Computed values

FeMn₃S₆ in R3̄ was studied in r2SCAN meta-GGA, where its computed E_CBM − E_VBM in the gapped spin channel equals 1.22 eV.

Within r2SCAN meta-GGA, Li₄O₆ in Cc is found to have a computed E_CBM − E_VBM in the gapped spin channel of 4.78 eV.

Sc₂LiRb₃Cl₉ in P3̄m1 was studied in r2SCAN+rVV10, where its computed E_CBM − E_VBM in the gapped spin channel equals 4.65 eV.

Fr2CuCrS4 in Fddd was studied in r2SCAN+rVV10, where its computed E_CBM − E_VBM in the gapped spin channel equals 1.67 eV.

Within r2SCAN meta-GGA, PaSr₃O₆ in R3̄ is found to have a computed E_CBM − E_VBM in the gapped spin channel of 4.11 eV.

Within r2SCAN meta-GGA, Cd₃RbCs₄F₁₂ in Im3̄m is found to have a computed E_CBM − E_VBM in the gapped spin channel of 5.26 eV.

Within r2SCAN meta-GGA, K4NaPu3O8 in R-3m is found to have a computed E_CBM − E_VBM in the gapped spin channel of 4.51 eV.

Ca4RhO6 in R-3c was studied in r2SCAN meta-GGA, where its computed E_CBM − E_VBM in the gapped spin channel equals 2.72 eV.

Within r2SCAN+U, Pu₂Na₃F₈ in Cmmm is found to have a computed E_CBM − E_VBM in the gapped spin channel of 6.94 eV.

Within r2SCAN+rVV10, ZrPu₃K₄Te₈ in R3̄m is found to have a computed E_CBM − E_VBM in the gapped spin channel of 1.60 eV.

Within r2SCAN+rVV10, ZrU₃Tl₃S₈ in R3̄m is found to have a computed E_CBM − E_VBM in the gapped spin channel of 2.08 eV.

Within r2SCAN+rVV10, AlMnRb₂Se₄ in Fddd is found to have a computed E_CBM − E_VBM in the gapped spin channel of 2.55 eV.

Within r2SCAN meta-GGA, AmRbO₂ in P6₃/mmc is found to have a computed E_CBM − E_VBM in the gapped spin channel of 4.27 eV.

Within r2SCAN+U, Rh₃CuO₆ in R3 is found to have a computed E_CBM − E_VBM in the gapped spin channel of 1.49 eV.

Cr₂MnLi₃Se₆ in C2/m was studied in r2SCAN meta-GGA, where its computed E_CBM − E_VBM in the gapped spin channel equals 1.65 eV.

Sr2MgSbO6 in R-3 was studied in r2SCAN meta-GGA, where its computed E_CBM − E_VBM in the gapped spin channel equals 4.67 eV.